Calculated properties

Y₅Sc₄Ir₄ [I4/m, no. 87]; DFT (r2SCAN); DOS(E_F) (with SOC) 0.96 per eV per atom; E_coh (SOC) 5.48 eV/atom
V₂Au₃Sb₄ [P6₃/mmc, no. 194]; DFT (r2SCAN); DOS(E_F) (with SOC) 0.38 per eV per atom
La₃IrIn₃Sn₂ [P6̄2m, no. 189]; DFT (r2SCAN); DOS(E_F) (with SOC) 0.27 per eV per atom
Pd₆AuH₃ [P1, no. 1]; DFT (r2SCAN); DOS(E_F) (with SOC) 0.30 per eV per atom
YbNbF₇ [P2₁/m, no. 11]; DFT (r2SCAN); DOS(E_F) (with SOC) 1.00 per eV per atom
TiRh₈Sn₂ [Immm, no. 71]; DFT (r2SCAN); DOS(E_F) (with SOC) 0.51 per eV per atom
Sr₂CaPt₄Sn₃ [P4̄m2, no. 115]; DFT (r2SCAN); DOS(E_F) (with SOC) 0.51 per eV per atom
Ti₃IrN [Pm3̄m, no. 221]; DFT (r2SCAN); DOS(E_F) (with SOC) 0.63 per eV per atom; E_coh (SOC) 6.25 eV/atom
Sr₂Pt₃Si [Pmm2, no. 25]; DFT (r2SCAN); DOS(E_F) (with SOC) 0.42 per eV per atom
K4Pu3ZrSe8 [R-3m]; r2SCAN+rVV10; DOS(E_F) (with SOC) 0.85 per eV per atom
Ba3Te2Br [C2/m]; r2SCAN+rVV10; DOS(E_F) (with SOC) 0.35 per eV per atom
VPt5P [P4/mmm]; DFT (r2SCAN); DOS(E_F) (with SOC) 0.45 per eV per atom; E_coh (SOC) 5.31 eV/atom
Mg₂PtBi [P4/mmm, no. 123]; DFT (r2SCAN); DOS(E_F) (with SOC) 0.43 per eV per atom
NpTa2N4 [Cmcm]; DFT (r2SCAN); DOS(E_F) (with SOC) 0.13 per eV per atom
CaIr₄Bi₁₂ [Im3̄, no. 204]; r2SCAN+rVV10; DOS(E_F) (with SOC) 0.26 per eV per atom
Ti₂RhPt₆ [C2/m, no. 12]; DFT (r2SCAN); DOS(E_F) (with SOC) 0.71 per eV per atom; E_coh (SOC) 5.79 eV/atom